- InP–MgSeTe (6.25% Te) heterointerface, coherently strained to (110)-oriented InP: HSE06 + SOC hole barrier from the first layer into the second 1.059 eV, computed first layer's gap 1.384 eV, computed second layer's gap 3.198 eV